First-principles data

YPd6Zn [P4/mmm] by AM05 → formation energy -0.56 eV per atom